With r2SCAN, we obtain for the ZrSiO4 (110) surface (space group I41/amd) (7.0 Å thin film) an EA of 3.48 eV. Calculations on Y2Re2AlSb (space group Amm2) with r2SCAN yield an average volume per atom of 21.0 Å3/atom. With rSCAN, we obtain for a neutral vacancy on the Sn sublattice (site 1 of 2) in Sn3GeO8 (space group Immm) (24-atom supercell) a total spin moment per cell of 4 μB and a largest atomic spin magnetic moment of 0.403 μB. Calculations on a neutral Ge vacancy (site 1 of 2) in R8 Ge (space group R-3) (32-atom cell, from the pure elements) with PBE yield a formation enthalpy of 1.22 eV.